formula; space group; case; measured; functional; remark; EA [eV]
YI3; -; neutral I vacancy (2-fold site) in a sheet, 32-atom cell; -; HISS; doubtful; 3.48
Mg2TaN3; -; (100) film, about 10 Å thick ({11-20} on the underlying hexagonal axes); -; DFT-HSE06; -; 1.66
palladium(IV) fluoride; Cmce; atomically thin sheet, 2L; -; HSE06+D3(BJ); doubtful; 9.87
W2SeTe3; P2_1/m; atomically thin sheet, 1-layer-thick film; -; DFT-HSE06; doubtful; 3.66
Hf5S8Se2; -; atomically thin sheet; -; DFT-r2SCAN; -; 5.01
PdSnS4; P2/m; sheet, 2 layers; -; rVV10; -; 5.60
BaCuSF; P4/nmm; (100) surface, 12.1 Å film; -; DFT-PBEsol; -; 1.74
FeCr2Se4; C2/m; (010) surface, 3.6 Å film; -; HSE12; doubtful; 5.00
RbLiWO4; I-4; (100) surface, 8.6 Å film; -; DFT-r2SCAN; -; 2.35
HfZrS2Te2; -; atomically thin sheet; -; DFT-HSE06; -; 4.97
BeHgZn2S4(11-20) surface; R3m; 3.8 Å thin film; -; DFT-PBEsol; -; 3.74
ZrNiCuAl(110) surface; F-43m; 4.3 Å thin film; -; DFT-PBEsol; -; 3.97
MgSiPAs; -; (010) film, about 8 Å thick ({110} on the underlying tetragonal axes), with Bi for the outermost As; -; DFT (LDA); -; 4.27
BaCuAs(001) surface; P2_13; 13.2 Å thin film; -; DFT-r2SCAN; -; 1.88
CuI; P-3m1; sheet, 2 layers; CuI (F-43m): electron affinity 3 eV; SCAN; -; 2.74
Mg2Zn3S2Te3(11-20) surface; R3m; 6.3 Å thin film; -; DFT-PBEsol; -; 3.56